Calculated properties

crystal	space group	case	theory	total magnetic moment per cell [μ_B]	highest spin moment of any atom [μ_B]
MgBiO3	R3	Na substituting for Mg (site 2 of 2), 1 in 8	SCAN	1	0.167